Calculated properties

r²SCAN+rVV10 predicts that a free-standing (100) film of 8 cation layers cut from tetragonal (P42/nmc) HfO2 (indexed on a 3.6 × 3.6 × 5.2 Å cell, with 2 × (O replaced by 2 F) on each face per 37 Å² cell) (remark: not checked against measurements; it may have no barrier to the lower form; only metastable; the k-mesh can miss a band edge) has an energy from the valence band maximum to the vacuum level (average of both surfaces) of 10.00 eV, an electron affinity averaged over both surfaces of 4.62 eV and a calculated band gap (counting any surface states) of 5.38 eV.

one-shot HSE06 on r²SCAN+rVV10 orbitals and geometries gives a free-standing Hf₀.₅Zr₀.₅O₂ slab (parent phase: monoclinic P21/c, orientation: (111), cation layers: 5) (alternating Hf and Zr planes, +3% biaxial strain, clean surfaces) (remark: this method missed its lab check; the k-mesh can miss a band edge) a mean bulk-based ionization potential (IP) of the top and bottom surfaces of 7.80 eV.

r²SCAN+rVV10 gives an isolated slab with 12 metal-atom layers built from bulk ferroelectric Pca21 ZrO₂ in the (011) orientation (P along c, 1 F⁻ adsorbed on the P+ surface and 1 F substituting for O on the P− surface per 38 Å²) (remark: not checked against measurements; the k-mesh can miss a band edge) an ionization potential (IP) on the positive-polarization side of 8.16 eV, an ionization energy of the negative polar surface of 6.08 eV, a P+ surface electron affinity of 4.36 eV, an Eea (negatively polarised face) of 2.27 eV and a calculated band gap (counting any surface states) of 3.81 eV.